- GeAsP (C2): r2SCAN+rVV10 shear elastic modulus 20.7 GPa, elastic modulus 49.2 GPa, Poisson's ratio σ 0.19, density 3.89 g/cc, hydrostatic bulk modulus 22.0 GPa, elastic anisotropy (universal index) 2.8
- V12RhSi3 (Pmmm): r²SCAN shear elastic modulus 103 GPa, elastic modulus 265 GPa, Poisson's ratio σ 0.29, density 6.42 g/cc, hydrostatic bulk modulus 214 GPa, elastic anisotropy (universal index) 0.03
- C8H5FeNO2S (P21/m): r2SCAN+rVV10 shear elastic modulus 6.0 GPa, elastic modulus 15.5 GPa, Poisson's ratio σ 0.29, density 1.84 g/cc, hydrostatic bulk modulus 12.0 GPa, elastic anisotropy (universal index) 0.90
- SnAu2Ba2As (P-6m2): r²SCAN shear elastic modulus 24.6 GPa, elastic modulus 63.6 GPa, Poisson's ratio σ 0.29, density 7.99 g/cc, hydrostatic bulk modulus 48.7 GPa, elastic anisotropy (universal index) 0.24
- C6H10N3O11P2Tb (C2/c): r2SCAN+rVV10 shear elastic modulus 16.4 GPa, elastic modulus 42.5 GPa, Poisson's ratio σ 0.29, density 2.55 g/cc, hydrostatic bulk modulus 32.7 GPa, elastic anisotropy (universal index) 3.7
- PbCdRb2 (Cmcm): r²SCAN shear elastic modulus 6.4 GPa, elastic modulus 16.4 GPa, Poisson's ratio σ 0.28, density 4.73 g/cc, hydrostatic bulk modulus 12.5 GPa, elastic anisotropy (universal index) 1.5
- AgPtCaSr (Amm2): r²SCAN shear elastic modulus 21.9 GPa, elastic modulus 57.0 GPa, Poisson's ratio σ 0.30, density 6.75 g/cc, hydrostatic bulk modulus 47.2 GPa, elastic anisotropy (universal index) 0.32
- PdNiY2C (P4/mmm): r²SCAN shear elastic modulus 55.1 GPa, elastic modulus 143 GPa, Poisson's ratio σ 0.30, density 6.64 g/cc, hydrostatic bulk modulus 117 GPa, elastic anisotropy (universal index) 1.2